Q: What does DFT-PBE give for Cd2Li (P6/mmm) (cell parameters taken from LiAg2)?
A: The D(E) averaged from about 0.2 eV below to about 0.2 eV above E_F is 0.246 states/eV per atom and the Fermi velocity averaged over the Fermi surface is 11.15 10⁵ m/s.

Task: estimate the DFT-PBEsol result for HfO4V (Cmmm).
Answer: D(E) averaged from about 0.2 eV below to about 0.2 eV above E_F 0.594 states/eV per atom, spin polarisation of the electronic states near the Fermi level 100 % and highest spin moment of any atom 0.833 Bohr magnetons

Q: What does r²SCAN+D4 give for cubic perovskite CuLaO3 (relaxed from Pm-3m)?
A: The D(E) averaged from about 0.2 eV below to about 0.2 eV above E_F is 0.220 states/eV per atom.

Q: What does DFT-PBEsol give for PbSi (I-4m2)?
A: The D(E) averaged from about 0.2 eV below to about 0.2 eV above E_F is 0.494 states/eV per atom.

Task: estimate the BLYP result for CdFeO4Sr2 (I4/mmm) (remark: doubtful).
Answer: D(E) averaged from about 0.2 eV below to about 0.2 eV above E_F 0.587 states/eV per atom and spin polarisation of the electronic states near the Fermi level -72.07 %

Q: What does DFT-r2SCAN give for MoN2W (Imm2) (-1.6% (010) biaxial strain)?
A: The D(E) averaged from about 0.2 eV below to about 0.2 eV above E_F is 0.422 states/eV per atom, the E_strain is 10.15 meV/atom and the average of the two in-plane principal stresses (tension taken as positive) is -9.992 GPa.

Task: estimate the SCAN result for bcc Ta.
Answer: D(E) averaged from about 0.2 eV below to about 0.2 eV above E_F 1.281 states/eV per atom and Fermi velocity averaged over the Fermi surface 6.339 10⁵ m/s

Task: estimate the revPBE result for Pb7Sn (P3m1).
Answer: D(E) averaged from about 0.2 eV below to about 0.2 eV above E_F 0.261 states/eV per atom

Task: estimate the DFT-PBEsol result for a sheet of VMoO5 (+2% uniaxial strain in its plane, at right angles to a shortest lattice vector).
Answer: D(E) averaged from about 0.2 eV below to about 0.2 eV above E_F 0.221 states/eV per atom, spin polarisation of the electronic states near the Fermi level 25.90 %, E_strain 1.849 meV/atom and in-plane uniaxial stress (+ tensile, − compressive) 1.085 N/m

Q: What does DFT (LDA) give for HfN3NbTi (P3m1)?
A: The D(E) averaged from about 0.2 eV below to about 0.2 eV above E_F is 0.374 states/eV per atom.

Task: estimate the WC result for CoCu3 (P-6m2).
Answer: D(E) averaged from about 0.2 eV below to about 0.2 eV above E_F 0.621 states/eV per atom, Fermi velocity averaged over the Fermi surface 4.411 10⁵ m/s, spin polarisation of the electronic states near the Fermi level -44.58 % and highest spin moment of any atom 1.531 Bohr magnetons

Task: estimate the DFT-PBE result for LaNi2Si3 (P6/mmm) (+1.6% biaxial strain in the (0001) plane).
Answer: D(E) averaged from about 0.2 eV below to about 0.2 eV above E_F 0.476 states/eV per atom

Q: What does DFT-r2SCAN give for CoNiSi4 (R-3m) (uniaxially strained by +3% along [0001], zero transverse strain)?
A: The D(E) averaged from about 0.2 eV below to about 0.2 eV above E_F is 0.176 states/eV per atom.

Task: estimate the revPBE result for Al2Mo3Nb3 (Pmm2).
Answer: D(E) averaged from about 0.2 eV below to about 0.2 eV above E_F 0.929 states/eV per atom

Q: What does DFT-PBE give for AlInMnNi (P4/mmm) (+2% (001) biaxial strain)?
A: The D(E) averaged from about 0.2 eV below to about 0.2 eV above E_F is 0.564 states/eV per atom, the spin polarisation of the electronic states near the Fermi level is -3.17 %, the highest spin moment of any atom is 2.898 Bohr magnetons, the E_strain is 3.793 meV/atom and the average of the two in-plane principal stresses (tension taken as positive) is 2.198 GPa.

Q: What does DFT-r2SCAN give for CoPd (Pm-3m)?
A: The D(E) averaged from about 0.2 eV below to about 0.2 eV above E_F is 0.788 states/eV per atom, the Fermi velocity averaged over the Fermi surface is 3.957 10⁵ m/s, the spin polarisation of the electronic states near the Fermi level is -75.68 % and the highest spin moment of any atom is 2.140 Bohr magnetons.
Experiment gives CoPd (phase not stated) an ordered moment of 1.97 μB (for Co, neutron diffraction).

Q: What does DFT-PBEsol give for AgCuInNi (Pmmm)?
A: The D(E) averaged from about 0.2 eV below to about 0.2 eV above E_F is 0.424 states/eV per atom and the Fermi velocity averaged over the Fermi surface is 6.316 10⁵ m/s.

Q: What does DFT-PBEsol give for Li2Lu (Fd-3m) (cell parameters taken from Li2La)?
A: The D(E) averaged from about 0.2 eV below to about 0.2 eV above E_F is 0.887 states/eV per atom.

Q: What does DFT-PBE give for MoNSiW (Pmm2)?
A: The D(E) averaged from about 0.2 eV below to about 0.2 eV above E_F is 0.422 states/eV per atom, the Fermi velocity averaged over the Fermi surface is 3.690 10⁵ m/s, the Hill-averaged shear modulus G_H is 96.43 GPa, the Young's modulus (Voigt–Reuss–Hill average) is 256.5 GPa, the ν (Hill average) is 0.330 and the isotropic aggregate V_P is 6.071 km/s.

Task: estimate the WC result for Hf3N4Nb (R-3m) ((0001) biaxial strain, ε_∥ = -3%, ε_⊥ = 0) (remark: doubtful).
Answer: D(E) averaged from about 0.2 eV below to about 0.2 eV above E_F 0.337 states/eV per atom

Task: estimate the DFT (LDA) result for LaNiPtSi2 (I4mm).
Answer: D(E) averaged from about 0.2 eV below to about 0.2 eV above E_F 0.432 states/eV per atom

Task: estimate the TPSS result for AgCo (P-6m2).
Answer: D(E) averaged from about 0.2 eV below to about 0.2 eV above E_F 0.671 states/eV per atom, Fermi velocity averaged over the Fermi surface 4.741 10⁵ m/s, spin polarisation of the electronic states near the Fermi level -56.37 % and highest spin moment of any atom 1.831 Bohr magnetons

Q: What does DFT-PBEsol give for Al8CaEu (Cmmm) (remark: doubtful)?
A: The D(E) averaged from about 0.2 eV below to about 0.2 eV above E_F is 0.295 states/eV per atom and the spin polarisation of the electronic states near the Fermi level is 5.88 %.

Task: estimate the DFT-r2SCAN result for GaMn (P213).
Answer: D(E) averaged from about 0.2 eV below to about 0.2 eV above E_F 0.513 states/eV per atom, spin polarisation of the electronic states near the Fermi level -35.75 % and highest spin moment of any atom 3.091 Bohr magnetons